Computed values

Crystal; Symmetry; Functional; Remark; Configurational energy (P312 ordering taken as zero) [meV/atom]
CsSnBiBr6; P-31m; GGA-PBEsol; -; 54.88
IO6PtRb; P-31m; LAK; doubtful: it includes the strain energy of another functional's geometry; 311.4
Cl6CrRbV; P-31m; HSE; doubtful: it includes the strain energy of another functional's geometry; -7.711
LaO6PtSb; P-31m; LDA; doubtful: it includes the strain energy of another functional's geometry; 55.47
AsO6SbSr; P-31c; HSE; doubtful: it includes the strain energy of another functional's geometry; -1.583
PtSe6SnZr; P-31m; r²SCAN+rVV10; -; -60.30